## Ti3AlN(111) on top of Ba4Ta2O9(0001)
r2SCAN+rVV10 results
remark: this method failed a lab check: work of separation
work of separation: 0.28 J m⁻²

## TiN(100) on top of CaF2(110)
r2SCAN+rVV10 results
remark: this method failed a lab check: work of separation
work of separation: 0.74 J m⁻²

## hexagonal La(0001) on top of LiPd(0001)
r2SCAN+rVV10 results
work of separation: 3.39 J m⁻²
shortest film–substrate distance: 2.62 Å
Φ(film) − Φ(substrate): -1.86 eV

## Na2Te(111) on top of NiTiO3(0001)
r2SCAN+rVV10 results
work of separation: 1.31 J m⁻²
shortest film–substrate distance: 2.39 Å
interface dipole Δ: -1.36 eV

## TiN(001)/In2O3(01−12) (corundum structure) interface
r2SCAN+rVV10 results
remark: this method failed a lab check: a work of adhesion's change between two substrates
work of separation: 1.88 J m⁻²
work of adhesion Wad (at most 2γ_metal): 1.88 J m⁻²
contact angle θ: 87 °

## hexagonal MoS2(0001) on top of cubic GeTe(111)
r2SCAN+rVV10 results
work of separation: 0.32 J m⁻²
shortest film–substrate distance: 3.01 Å
interface dipole Δ: 0.16 eV

## PtCoO2(0001) on top of CdO(100)
r2SCAN+rVV10 results
remark: this method failed a lab check: work of separation
work of separation: 2.72 J m⁻²

## Cr(110) on TiO2-ended SrTiO3(001) (cubic perovskite structure)
r2SCAN+rVV10 results
remark: this method failed a lab check: a work of adhesion's change between two substrates
work of separation: 1.91 J m⁻²
work of adhesion Wad (at most 2γ_metal): 1.91 J m⁻²
contact angle θ: 113 °

## Ir(100) on top of Ba2PbO4(001)
r2SCAN+rVV10 results
remark: this method failed a lab check: work of separation
work of separation: 1.72 J m⁻²

## Nb4AlC3(0001) on top of InGaP2(112) [zincblende (110)]
r2SCAN+rVV10 results
remark: this method failed a lab check: work of separation
work of separation: 3.10 J m⁻²

## Zn(0001)/Y2SiO5(−111) (X2 oxyorthosilicate type) interface
r2SCAN+rVV10 results
remark: this method failed a lab check: a work of adhesion's change between two substrates
work of separation: 0.77 J m⁻²
work of adhesion Wad (at most 2γ_metal): 0.77 J m⁻²

## Mo3B2(100) on top of hexagonal BN(0001)
r2SCAN+rVV10 results
remark: this method failed a lab check: work of separation
work of separation: 0.56 J m⁻²

## Nb(100) on top of Cu3PSe4(110)
r2SCAN+rVV10 results
remark: this method failed a lab check: work of separation
work of separation: 3.68 J m⁻²

## BeO(10-10) on top of RbI(100)
r2SCAN+rVV10 results
work of separation: 0.27 J m⁻²
shortest film–substrate distance: 3.06 Å
interface dipole Δ: 0.16 eV

## CuAl(001) on top of PrMg(100)
r2SCAN+rVV10 results
work of separation: 2.70 J m⁻²
shortest film–substrate distance: 2.74 Å
Φ(film) − Φ(substrate): 1.93 eV

## TiW(110) [bcc (110)] on top of rhombohedral LaAlO3(10-14)
r2SCAN+rVV10 results
remark: this method failed a lab check: work of separation
work of separation: 2.04 J m⁻²